Calculated properties

DFT-r2SCAN run on VZn (P4/nmm) finished: formation energy per atom = 0.03 eV per atom
DFT-r2SCAN run on Sc2BiO (P4/nmm) finished: magnetic moment per atom = 0.00 Bohr magnetons per atom
the study of a defect (r²SCAN, against HSE06's band edges) run on tetragonal Al₂CuAgTe₄ (I4̄), H interstitial (Hᵢ) finished: defect formation energy at mid-gap under the most favorable growth conditions = 1.62 eV
DFT-r2SCAN run on monoclinic VNb₃₁Ge₁₅B (Cm) finished: D_calc = 8.29 g/cm^3, energy relative to competing phases = 24 meV/atom, cohesive energy of the solid = 6.09 eV per atom, electronic density of states at the Fermi level N(E_F) = 0.35 per eV per atom
DFT-HSE06 run on rhombohedral BiRbO₃ (R3̄) finished: calculated energy band gap = 2.67 eV
DFT-r2SCAN run on trigonal Ga₂Be₄Th₅Si₅ (P3m1) finished: mean atomic volume = 19.9 Å³ per atom
DFT-r2SCAN run on monoclinic Al₂Be₄MgGe₂N₈ (P2/c) finished: formation energy per atom = -0.97 eV per atom
DFT-r2SCAN run on Cs2MgTe2 (Ibam), (100) surface finished: surface energy σ = 0.18 J/m2
r²SCAN+rVV10 run on HgCd3TeS3 (Cm) finished: B_0 = 56 GPa
HSE06, as a correction to r²SCAN run on (001) scheelite-type NbDyO₄ surface (remark: 4f levels left out) finished: EA (HSE06) = 3.04 eV, HSE06-calculated ionization energy (IE) = 8.49 eV
DFT-r2SCAN run on trigonal Pa₂RbP₃ (P3̄m1) (remark: the magnetic order is undecided) finished: largest atom-resolved magnetic moment = 0.08 μ_B, J_s = 0.02 T, absolute spin polarisation at the Fermi level = 9 %, energy of the lowest non-ferromagnetic order relative to the ferromagnetic state = 1 meV per magnetic atom
DFT-PBEsol run on cubic NbBaF₇ (Pa3̄) finished: magnetic moment per atom = 0.00 Bohr magnetons per atom
DFT-r2SCAN run on Sr3NTe (Cmcm) finished: formation energy per atom = -1.13 eV per atom
DFT-r2SCAN run on orthorhombic W₂Ta₂C₃ (Pmc2₁) finished: formation energy per atom = -0.26 eV per atom
DD-RSH-CAM with spin-orbit coupling run on tetragonal CdHgF₄ (P4/mmm) finished: calculated DD-RSH-CAM E_g(min. direct) − E_g(fundamental) = 0.00 eV
DFT-r2SCAN run on trigonal Al₄N₅H₃ (P3) finished: magnetic moment per atom = 0.00 Bohr magnetons per atom
DFT-HSE06 run on trigonal ZrSrTeO₆ (P312) finished: calculated smallest direct gap = 4.63 eV, calculated band-gap energy (incl. SOC) = 4.55 eV
DFT-r2SCAN run on monoclinic Ta₂Hf₃Lu₂O₁₄ (C2/m) finished: formation energy per atom = -3.46 eV per atom
DFT-r2SCAN run on triclinic Cd₂C₂O₃SI₄ (P1) finished: G-modulus = 3 GPa, Young's modulus = 8 GPa
DFT-r2SCAN run on rhombohedral Pd₃Cs₆C₄ (R3̄) finished: B_0 = 28 GPa
r²SCAN+rVV10 run on trigonal Nb₁₀S₁₈F₃ (P3m1) finished: D_calc = 3.69 g/cm^3, energy relative to competing phases = 59 meV/atom, cohesive energy of the solid = 5.50 eV per atom, electronic density of states at the Fermi level N(E_F) = 0.21 per eV per atom
DFT-r2SCAN run on (112̄0) hexagonal PbPt surface finished: surface energy σ = 0.81 J/m2
DFT-r2SCAN run on monoclinic SrBaC₃ (P2₁/m) finished: magnetic moment per atom = 0.00 Bohr magnetons per atom
DFT-r2SCAN run on tetragonal Os₂Re₃Ta₄Lu (P4/mmm) finished: G-modulus = 139 GPa, Young's modulus = 354 GPa